First-principles data

Q: What does ωB97M-V//ωB97X-D3(BJ) give for gaseous VS (name: vanadium monosulfide) (remark: spin-contaminated)?
A: The V 4s character of the vertically ionized orbital is 46 %, the V 3d character of the vertically ionized orbital is 44 %, the S 3p character of the vertically ionized orbital is 9 % and the rms radius of the hole orbital for vertical ionization is 1.6 Å.